DFT results

Calculations on a-SiTeSeS (atomic ratio Si:Te:Se:S = 14:24:18:44) with r2SCAN with HSE06's shift (remark: a learned potential made the glass) yield a n (λ = 1550 nm) of 2.793.

With r2SCAN with HSE06's shift, we obtain for a-GePSeS (atomic ratio Ge:P:Se:S = 23:7:39:31) (remark: a learned potential made the glass) a n (λ = 1550 nm) of 2.294.

Calculations on amorphous Ge23Te40Se37 with r2SCAN with HSE06's shift (remark: a learned potential made the glass) yield a n (λ = 1550 nm) of 3.211.

With r2SCAN with HSE06's shift, we obtain for amorphous Ge37Sb24Se39 (remark: a learned potential made the glass) a n (λ = 1550 nm) of 4.432.

Calculations on a-SiSeS (atomic ratio Si:Se:S = 40:52:8) with r2SCAN with HSE06's shift (remark: a learned potential made the glass) yield a n (λ = 1550 nm) of 2.237.

Calculations on a-AsPSe (atomic ratio As:P:Se = 17:8:75) with r2SCAN with HSE06's shift (remark: a learned potential made the glass) yield a n (λ = 1550 nm) of 2.801.

Calculations on a-InGeTe (atomic ratio In:Ge:Te = 15:13:72) with r2SCAN with HSE06's shift (remark: a learned potential made the glass) yield a n (λ = 1550 nm) of 4.442.

Calculations on a-GeTeSe (atomic ratio Ge:Te:Se = 19:38:43) with r2SCAN with HSE06's shift (remark: a learned potential made the glass) yield a n (λ = 1550 nm) of 3.182.

Calculations on amorphous As5Se95 with r2SCAN with HSE06's shift (remark: a learned potential made the glass) yield a n (λ = 1550 nm) of 2.700.

Calculations on a-InGeSe (atomic ratio In:Ge:Se = 8:20:72) with r2SCAN with HSE06's shift (remark: a learned potential made the glass) yield a n (λ = 1550 nm) of 2.529.

Calculations on a-AgAsSe (atomic ratio Ag:As:Se = 15:31:54) with r2SCAN with HSE06's shift (remark: a learned potential made the glass) yield a n (λ = 1550 nm) of 3.250.

With r2SCAN with HSE06's shift, we obtain for a-GeSbTe (atomic ratio Ge:Sb:Te = 31:33:36) (remark: a learned potential made the glass) a n (λ = 1550 nm) of 5.369.

Calculations on a-GeSiTeSe (atomic ratio Ge:Si:Te:Se = 28:17:29:26) with r2SCAN with HSE06's shift (remark: a learned potential made the glass) yield a n (λ = 1550 nm) of 3.399.

With r2SCAN with HSE06's shift, we obtain for a-GaSe (atomic ratio Ga:Se = 16:84) (remark: a learned potential made the glass) a n (λ = 1550 nm) of 2.740.

With r2SCAN with HSE06's shift, we obtain for a-GeSbTeSe (atomic ratio Ge:Sb:Te:Se = 16:19:22:43) (remark: a learned potential made the glass) a n (λ = 1550 nm) of 3.285.

With r2SCAN with HSE06's shift, we obtain for a-GeTeSe (atomic ratio Ge:Te:Se = 30:15:55) (remark: a learned potential made the glass) a n (λ = 1550 nm) of 2.763.

With r2SCAN with HSE06's shift, we obtain for a-SiTeS (atomic ratio Si:Te:S = 11:57:32) (remark: a learned potential made the glass) a n (λ = 1550 nm) of 3.864.

With r2SCAN with HSE06's shift, we obtain for a-GeSbTe (atomic ratio Ge:Sb:Te = 12:18:70) (remark: a learned potential made the glass) a n (λ = 1550 nm) of 5.050.

With r2SCAN with HSE06's shift, we obtain for amorphous Sb31As9Se60 (remark: a learned potential made the glass) a n (λ = 1550 nm) of 3.213.

With r2SCAN with HSE06's shift, we obtain for a-InAsSe (atomic ratio In:As:Se = 5:38:57) (remark: a learned potential made the glass) a n (λ = 1550 nm) of 2.986.

Calculations on a-InGeSe (atomic ratio In:Ge:Se = 16:20:64) with r2SCAN with HSE06's shift (remark: a learned potential made the glass) yield a n (λ = 1550 nm) of 2.636.

Calculations on a-AsSbTeSe (atomic ratio As:Sb:Te:Se = 10:30:42:18) with r2SCAN with HSE06's shift (remark: a learned potential made the glass) yield a n (λ = 1550 nm) of 4.587.

With r2SCAN with HSE06's shift, we obtain for a-AsSbSe (atomic ratio As:Sb:Se = 39:28:33) (remark: a learned potential made the glass) a n (λ = 1550 nm) of 3.842.

With r2SCAN with HSE06's shift, we obtain for a-GeSe (atomic ratio Ge:Se = 11:89) (remark: a learned potential made the glass) a n (λ = 1550 nm) of 2.549.